Calculations on WO2Te in P4/mmm with PET-OMat-S (machine-learned potential) yield a volume of 21.0 Å³/atom.
Calculations on BiNb2SbS4 in P-3m1 (-0.5% biaxial strain in the (0001) plane) with DFT-PBE yield a volume of 21.4 Å³/atom.